{"compound": "hcp elemental iron", "system": "substitutional tungsten (W_{Fe}), with 4.17% tungsten", "method": "r2SCAN+rVV10", "remark": "doubtful", "density of electronic states g(E) within roughly 0.4 eV on either side of the Fermi level [states/eV per atom]": 1.231}